DFT results

Task: estimate the r2SCAN + transition-state theory with r2SCAN vibrations result for tetragonal niobium trialuminide (space group I4/mmm, tetragonal) (0.2 at.% excess Nb, D022 structure) (remark: this method missed its lab check on diffusion in compounds; leaves out a mechanism that could be faster; uses lower magnetic states in which it wasn't relaxed; a lower path may exist).
Answer: local Arrhenius slope −kB ∂ln D/∂(1/T) at 300 °C for net-transport, non-tracer D of whole formula units along c 2.93 eV, log10 Dc of whole formula units (Dc in cm²/s, net transport along c, not tracer) at 100 °C -42.7, log10 Dc of whole formula units (Dc in cm²/s, net transport along c, not tracer) at 300 °C -28.9, log10 Dc of whole formula units (Dc in cm²/s, net transport along c, not tracer) at 400 °C -25.1, D0 for net transport of whole formula units (not tracer), ∥ c 0.0007 cm²/s and pressure-derived activation volume Va of the formula-unit mass-transport diffusivity (non-tracer), along [001] 0.87 atomic volumes

Task: estimate the DD-PBE0 on HSE06 geometries result for the P–P complex (P_Si–P_Si) in β-silicon nitride (charge +1, spin 1/2, about C1 symmetry, nucleus: Si with 4 N at 1.73 to 1.76 Å, 2.94 Å from the atom with the most spin) (remark: this charge is never the stable one).
Answer: Voronoi atomic spin population ρ 0.004 electrons